First-principles data

Calculations on the (110) facet of BeGeSb$_2$ [#122] (film thickness 8.2 Å) with HISS yield an IP of 5.19 eV.

Calculations on the (11$\bar{2}$0) facet of F$_6$MoZn [#148] (film thickness 13.0 Å) with GAM yield an IP of 6.02 eV.

Calculations on the (100) facet of Cl$_2$Rb [#139] (film thickness 9.0 Å) with r²SCAN yield an IP of 6.26 eV.

Calculations on the (010) surface of CdTe [Pbca] (9.2 Å film) with HISS+SOC yield an IP of 5.91 eV. Experimentally, CdTe (F-43m) has an ionisation energy of 5.8 eV.